Calculated properties

compound & symmetry & case & functional & remark & overall reaction energy per atom removed [eV] \\
\hline
bulk solid phase of GaF3 & R-3c & etch reaction GaF3(s) + CH3SH(g) → GaF2(SCH3)(g) + HF(g) & rev-vdW-DF2//r2SCAN+rVV10 & only r2SCAN+rVV10 has a lab check's verdict & 1.89 \\
HfO2(-111) (monoclinic, fluorinated surface, 18.3 F/nm²) & - & reaction Hf* + 4 F* + 2 NH3(g) → Hf vacancy + HfF2(NH2)2(g) + 2 HF(g) at a top Hf atom (originally bonded to 6 F; already out on the surface, 6.3 Å from its lattice site), rebuilt surface geometry, in-plane cell area 1.31 nm² & rev-vdW-DF2//r2SCAN+rVV10 & r2SCAN+rVV10 missed its lab check on which materials etch; the surface has many rebuilt forms, and lower ones may exist; the surface is metastable, as it has a lower form & 4.34 \\
amorphous HfOF2 (a-HfOF2) & - & reaction Hf* + 4 F* + 3 HNMe2(g) → Hf vacancy + HfF(NMe2)3(g) + 3 HF(g) at a top Hf atom (originally bonded to 6 F), lateral cell area of 1.39 nm² & r2SCAN+rVV10 & this method missed its lab check on which materials etch; one site of one small amorphous model & 6.40 \\
amorphous ZrF4 (a-ZrF4) & - & reaction Zr* + 4 F* + 2 SiI4(g) → Zr vacancy + ZrF2I2(g) + 2 SiFI3(g) at a top Zr atom (originally bonded to 6 F), lateral cell area of 1.39 nm² & ωB97M-V//r2SCAN+rVV10 & r2SCAN+rVV10 missed its lab check on which materials etch; one site of one small amorphous model & 2.54 \\
YF3(010) with one added YF3 unit & - & reaction Y* + 3 F* + 2 Hacac(g) → YF(acac)2(g) + 2 HF(g) at the added Y atom (originally bonded to 6 F), lateral cell area of 1.66 nm² & ωB97M-V//r2SCAN+rVV10 & r2SCAN+rVV10 missed its lab check on which materials etch & 2.06 \\